Simulation summary

[PET-OMat-S (machine-learned potential)] orthorhombic Ge₆MoNb₂ (C222, orthorhombic): bulk modulus = 144 GPa